First-principles data

compound	space group	functional	result
tetragonal scandium titanium indium carbide ScTi2InC	P4/mmm, #123	r2SCAN	occupation n_3d per Sc atom 1.9; scandium 3d band centre (filled states only, Fermi level at zero) -2.34 eV; occupation n_3d per Ti atom 2.8; titanium 3d band centre (filled states only, Fermi level at zero) -1.97 eV; occupation n_5s per In atom 1.2; indium 5s band centre (filled states only, Fermi level at zero) -6.37 eV
rhombohedral intermetallic In2Sn	R-3m, #166	r2SCAN	worst-axis ρ0λ 12.2 ×10⁻¹⁶ Ω m²
trigonal BiTiSbO6	P-31c, #163	r2SCAN	abs(CQ) for Ti 10.6 MHz; highest-frequency Ti NQR line 2.27 MHz; principal component of the electric field gradient at the antimony site 3.18 ×10²¹ V/m²; ηQ(Sb) 0.00; abs(CQ) for Sb 41.8 MHz; highest-frequency Sb NQR line 12.5 MHz
rhombohedral LaInPO	R-3m, #166	r2SCAN	abs(CQ) for In 188 MHz; highest-frequency In NQR line 31.3 MHz; principal component of the electric field gradient at the phosphorus site -2.65 ×10²¹ V/m²; ηQ(P) 0.00; principal component of the electric field gradient at the oxygen site -0.81 ×10²¹ V/m²; ηQ(O) 0.00
tetragonal Cu3SbTe4	I-42m, #121	r2SCAN+rVV10	R at λ = 450 nm 36 %; R at λ = 550 nm 39 %; R at λ = 633 nm 40 %; R at λ = 650 nm 39 %
tetragonal barium calcium selenide Ba3CaSe4	P4/mmm, #123	r2SCAN+rVV10	mh (∥ ab) 0.82 m_e; effective hole mass along the crystallographic c axis 0.85 m_e
monoclinic C6H24F6N2O2Sn	C2/m, #12	r2SCAN+rVV10	mean atomic volume 8.7 Å3/atom
triclinic C14H11CdClN4S	P-1, #2	r2SCAN+rVV10	VB1–VB2 splitting 0.01 eV